Calculations on the reaction SiH2Cl2(g) → SiHCl2* + H* (dissociative adsorption) at the two atoms of the upper terrace's last dimer (bare Si and bare Si) on rebonded SB steps on clean Si(001)-(2×1) (4.73 nm² cell) with transition-state theory on rev-vdW-DF2//r2SCAN+rVV10 (remark: r2SCAN+rVV10 missed its lab check on barriers; the steps were kept buckled, though a level form with spins is lower in some methods) yield a log10 of the rate of crossing the barrier in s⁻¹ (from the gas at 1 Torr, per free site, 400 °C) of 1.4, a log10 of the rate of crossing the barrier in s⁻¹ (from the gas at 1 Torr, per free site, 600 °C) of 1.4, a log10 of the rate of crossing the barrier in s⁻¹ (from the gas at 1 Torr, per free site, 800 °C) of 1.5, a log10 of the rate of crossing the barrier in s⁻¹ (from the gas at 1 Torr, per free site, 1000 °C) of 1.6, a log10 of the rate constant of crossing the barrier in s⁻¹ (from the adsorbed state, 400 °C) of 8.8 and a log10 of the rate constant of crossing the barrier in s⁻¹ (from the adsorbed state, 600 °C) of 9.5.

With transition-state theory on r2SCAN+rVV10, we obtain for the etch step (*O)SiF3 + HF(g) → *OH + SiF4(g) (HF breaking the last Si-O back bond; once the site has reacted with 2 HF) on amorphous SiO2 surface with 1.4 free OH/nm² (at the Si that starts bonded to F at 1.56, F at 1.57, F at 1.58 and O at 1.59 Å, whose 1.59 Å bond breaks, 1.45 nm² cell) (remark: this method missed its lab check on barriers; one patch of a glass that a learned potential made; one site of one small amorphous model; the surface is metastable, as it has a lower form) a log10 of the rate of crossing the barrier in s⁻¹ (from the gas at 1 Torr, per free site, 25 °C) of -6.2, a log10 of the rate of crossing the barrier in s⁻¹ (from the gas at 1 Torr, per free site, 250 °C) of -2.5, a log10 of the rate of crossing the barrier in s⁻¹ (from the gas at 1 Torr, per free site, 600 °C) of -0.4, a log10 of the rate constant of crossing the barrier in s⁻¹ (from the adsorbed state, 25 °C) of -4.6, a log10 of the rate constant of crossing the barrier in s⁻¹ (from the adsorbed state, 250 °C) of 3.0 and a log10 of the rate constant of crossing the barrier in s⁻¹ (from the adsorbed state, 600 °C) of 7.1.